{"formula": "α-cristobalite SiO2(101) with 4.9 single silanols per nm²", "case": "surface O atom (bonded to H and Si, and to In of the adsorbate; donating an H bond to Cl; 0.1 Å above the adsorbate-free surface's top heavy atom) beside the adsorbed product of the step In-O-H* + HfCl4 → In-O-HfCl3* + HCl (earlier: InMe3 binds at O-H and loses Me as CH4, then H2O replaces the grafted group's Me with OH, releasing CH4 (twice)), coverage 0.61 per nm²", "xc": "PBEsol ΔSCF on r2SCAN+rVV10 geometries", "remark": "its lab check passed, but had no case like this; the product may have lower forms", "O 1s binding energy (referenced to the vacuum level of the adsorbate-free surface, calibrated to one measured line) [eV]": 539.21, "O 1s binding energy shift relative to the substrate peak [eV]": 1.26}